monoclinic HfO2 [P21/c], Ba on Hf's site next to W on Hf's site, charge -1, spin 1/2, about C1 symmetry, nucleus: Ba with 8 O at 2.36 to 3.36 Å, part of the defect, 3.69 Å from the atom with the most spin / r²SCAN on HSE06 geometries / quadrupole coupling eQVzz/h of ¹³⁷Ba: 114 MHz / net spin on the atom (in its Voronoi cell): -0.001 electrons
Ga at the Σ19 symmetric tilt grain boundary of bcc Mo with boundary plane (116) and tilt axis [11̄0], area per solute atom of 0.61 nm² / r²SCAN (remark: this method missed its lab check) / segregation energy from a substitutional site in bulk Mo (negative if bound) (most stable site): -1.06 eV
Zr in place of one Al atom in the top plane of the Al(111) surface / rev-vdW-DF2 / height of Zr above the clean surface's top atoms: 0.02 Å / displacement of Zr from the lattice site: 0.02 Å / distance from Zr to the nearest Al: 2.86 Å / Bader charge of Zr: 0.73 e / largest displacement of a host atom: 0.06 Å
the reaction CH3CH2OH* → CH3CHOH* + H* on Ru(0001) precovered with 9.8 CO per nm², 1.02 nm² cell / r²SCAN+rVV10//rev-vdW-DF2 (remark: the same calculation in rev-vdW-DF2 missed its lab check on clean surfaces' barriers; the barrier may be too high, as the path starts above the reactants' lowest state) / activation barrier from the adsorbed reactant: 1.33 eV
bare W(110) surface, C atom (in CH3O; bonded to 3 H and O) of reacted Si(nPr)(OMe)3 (split into C5H13O2Si (on W) and CH3O (on W)), coverage 0.67 × 10¹⁴ cm⁻² / r²SCAN ΔSCF on r²SCAN+rVV10 geometries (remark: its lab check passed, but had no case like this; other products may be lower) / core-level C 1s binding energy (from the Fermi level, calibrated to one measured line): 285.97 eV
amorphous SiO2 with 1.4 free OH per nm², etch step (*O)3Si(OH) + HCl(g) → (*O)3SiCl + H2O(g) (HCl replacing OH), at the Si that starts bonded to O at 1.62, O at 1.64, O at 1.64 and O at 1.66 Å, whose 1.62 Å bond breaks, 1.45 nm² cell / RPBE//r²SCAN+rVV10 (remark: r2SCAN+rVV10 missed its lab check on barriers; one patch of a glass that a learned potential made; one site of one small amorphous model; other bonds change too; the surface is metastable, as it has a lower form) / activation barrier (from the adsorbed state): 1.06 eV / overall barrier (largest rise from any state to a later one, desorption included): 1.20 eV
wurtzite AlN, Al-site Zr adjacent to Al-site Ca, charge +1, spin 1/2, about C1 symmetry, nucleus: N with 4 Al at 1.85 to 1.91 Å, 2.78 Å from the atom with the most spin / DD-PBE0 on HSE06 geometries / isotropic ¹⁴N hyperfine coupling a: 3.34 MHz / axial ¹⁴N hyperfine coupling b (A∥ = a + 2b): 3.09 MHz / quadrupole coupling eQVzz/h of ¹⁴N: 0.10 MHz / net spin on the atom (in its Voronoi cell): 0.053 electrons
hydroxyl-terminated monoclinic ZrO₂(001) with 7.5 bridging OH/nm², loaded with 7.5 HCl/nm², removal of one surface atom as H2O(g), A = 1.07 nm² per surface cell / r²SCAN+rVV10 (remark: not checked against measurements; a rebuilt layer, which a real surface needn't reach; an upper bound) / removal energy (at the easiest site found, with any ligands taken from the surface): 1.33 eV